Computed values

compound & space group & method & excess of the states just below the Fermi level over those just above [%] & density of states on the side that has fewer [per eV per atom] \\
\hline
ThRu2Si2 & I4/mmm & r²SCAN & 15 & 0.37 \\
Mo$_2$Ni$_7$Zn & C2/m & GGA-PBE & -12 & 0.67 \\
Nb$_2$OsB$_2$ & P4/mnc & r²SCAN & 0.0 & 0.48 \\
PaRu$_2$Os$_2$B$_4$ & P4$_2$ & r²SCAN & -38 & 0.29 \\